Calculated properties

Formula	System	Functional	Remark	Mean Bader net charge q of the B atoms in the interfacial layer [e]	Nearest-neighbor B-Rh distance (shortest) [angstrom]
fcc-Rh(111)/B/fcc-Rh(111) with an interfacial B areal density of 3.6 nm⁻²	listed from the bottom up, close-packed rows parallel, the two leads aligned	r2SCAN	an idealized interface	0.30	2.04